Calculated properties

[DFT (r2SCAN)] Na5Co2Al3O10 (space group C2/m): ε_∞ = 3.66